tetragonal P4mm BaTiO3 (001) grown on a SrO-terminated SrRuO3(001) bottom electrode and capped with an Au(001) top electrode, in short circuit, 17 cation planes thick, ending in TiO2, cubic perovskite SrRuO3 and fcc Au strained to fit the film, abrupt single-domain model, polarized away from the top interface, at the interface that the polarization points toward by r2SCAN+rVV10 (remark: not checked against measurements) => Ti(film)–Sr(electrode) contacts per unit interface area 25.4 per nm², smallest interatomic separation between film-side Ti and electrode-side Sr 3.41 Å, average Ti(film)–Sr(electrode) bond length 3.41 Å, Ba(film)–Sr(electrode) contacts per unit interface area 6.4 per nm², smallest interatomic separation between film-side Ba and electrode-side Sr 3.99 Å, average Ba(film)–Sr(electrode) bond length 3.99 Å